Computed values

Calculations on a neutral Nb vacancy in Nb2Rh3Zn (P4/mmm) (24-atom cell, from the pure elements) with DFT-r2SCAN yield a formation energy of 2.02 eV.
With DFT-HSE06, we obtain for a neutral Te vacancy (next to 3 Mg and 1 Zn) in MgZn4S3Te2 (Cm) (30-atom cell, from the pure elements) (remark: doubtful: it includes the strain energy of another functional's geometry) a formation energy of 2.02 eV.
With DFT-HSE06, we obtain for a neutral Sn-on-As antisite in LiSnAs (R-3m) (24-atom cell, from the pure elements) (remark: doubtful: it includes the strain energy of another functional's geometry) a formation energy of 1.06 eV.
With DFT-PBEsol, we obtain for a neutral Sc vacancy (site 3 of 3) in Sc5Se8 (C2/m) (26-atom cell, Se-rich) (remark: doubtful: the cell, or its vacuum, may be too small for this result) a formation energy of 2.43 eV.
Calculations on a neutral sulfur monovacancy (site 1 of 3) in Cd$_3$Mg$_2$S$_3$Te$_2$ (Cm) (pure-element reservoirs, 30-atom supercell) with DFT-PBEsol yield a formation energy of 4.12 eV.
Calculations on a neutral germanium monovacancy in Rh$_3$La$_2$Ge (R$\bar{3}$m) (pure-element reservoirs, 24-atom supercell) with r2SCAN+D3(BJ) yield a formation energy of 3.09 eV.
With DFT-r2SCAN, we obtain for a neutral aluminum monovacancy (site 2 of 2) in Al$_3$Cu$_2$NiHfSc$_2$ (Cm) (pure-element reservoirs, 27-atom supercell) a formation energy of 2.85 eV.
Calculations on a neutral native zinc interstitial in ZnPdSr$_2$ (R3m) (pure-element reservoirs, 28-atom supercell) with vdW-DF2 (remark: doubtful: it includes the strain energy of another functional's geometry) yield a formation energy of -0.55 eV.
With MACE-MPA-0 (machine-learned potential), we obtain for a neutral lanthanum monovacancy (next to 1 La, 12 Ni and 3 Sc) in Ni$_8$ScLa$_3$ (Cm) (pure-element reservoirs, 36-atom supercell) a formation energy of 0.14 eV.
With r2SCAN-L, we obtain for a neutral niobium monovacancy (site 3 of 4) in MoNb$_4$S$_{10}$ (R3m) (pure-element reservoirs, 45-atom supercell) (remark: doubtful: it includes the strain energy of another functional's geometry) a formation energy of 5.33 eV.
Calculations on a neutral B interstitial in Zr6C5 (C2/m) (33-atom cell, C-rich) with mBEEF (remark: doubtful: it includes the strain energy of another functional's geometry) yield a formation energy of 0.05 eV.
With DFT (LDA), we obtain for a neutral platinum-on-gold antisite defect in Au$_2$Pd$_3$Pt (P4/mmm) (pure-element reservoirs, 24-atom supercell) (remark: doubtful: it includes the strain energy of another functional's geometry) a formation energy of 0.33 eV.
With DFT-r2SCAN, we obtain for a neutral arsenic-on-phosphorus antisite defect (site 4 of 4) in Al$_2$PAs (R3m) (pure-element reservoirs, 48-atom supercell) a formation energy of 0.21 eV.
Calculations on neutral argon at an interstitial site in HgSr$_2$Ge (Fm$\bar{3}$m) (pure-element reservoirs, 32-atom supercell) with DFT-HSE06 (remark: doubtful: it includes the strain energy of another functional's geometry) yield a formation energy of 3.91 eV.
With MACE-MPA-0 (machine-learned potential), we obtain for a neutral arsenic monovacancy (4-fold site) in Be$_4$NaAs$_3$ (R$\bar{3}$m) (pure-element reservoirs, 32-atom supercell) a formation energy of 2.68 eV.
With PET-OMat-S (machine-learned potential), we obtain for a neutral platinum monovacancy in Ga$_2$AuPt (P$\bar{3}$m1) (pure-element reservoirs, 36-atom supercell) a formation energy of 1.46 eV.
Calculations on a neutral barium monovacancy (next to 11 Ba and 1 La) in LaBa$_8$ (I4/mmm) (supercell of 27 atoms, under lanthanum-rich conditions) with r2SCAN+SOC (remark: doubtful: it includes the strain energy of another functional's geometry) yield a formation energy of 1.24 eV.
Calculations on a neutral aluminum monovacancy (14-fold site) in Al$_8$Mn$_4$Sc (I4/mmm) (pure-element reservoirs, 26-atom supercell) with DFT-r2SCAN (remark: doubtful: the cells may be in different spin or electronic states, so their differences needn't come from the stated change) yield a formation energy of 0.91 eV.
With optPBE-vdW, we obtain for neutral nitrogen at an interstitial site in AuLaSrGe (F$\bar{4}$3m) (pure-element reservoirs, 32-atom supercell) (remark: doubtful: it includes the strain energy of another functional's geometry) a formation energy of -0.51 eV.
With DFT-r2SCAN, we obtain for a neutral silver-on-tin antisite defect (site 1 of 2) in Sn$_3$AgPd$_{12}$ (P4/mmm) (pure-element reservoirs, 32-atom supercell) a formation energy of 1.84 eV.
With DFT-HSE06, we obtain for a neutral Ni vacancy (12-fold site) in BaNi3Ge2 (P63/mmc) (36-atom cell, from the pure elements) (remark: doubtful: it includes the strain energy of another functional's geometry) a formation energy of 0.83 eV.
With DFT-PBEsol, we obtain for neutral carbon at an interstitial site in Pd$_2$Ca$_6$Ge (P31m) (pure-element reservoirs, 27-atom supercell) a formation energy of 0.90 eV.
With DFT-r2SCAN, we obtain for a neutral O vacancy (next to 1 Pb and 1 Ti) in Ba3Ti2PbO9 (P-3m1) (30-atom cell, from the pure elements) a formation energy of 1.88 eV.
With DFT-r2SCAN, we obtain for a neutral oxygen monovacancy (next to 2 Nb) in Nb$_2$Ba$_3$LiO$_9$ (P$\bar{3}$m1) (pure-element reservoirs, 45-atom supercell) a formation energy of -0.42 eV.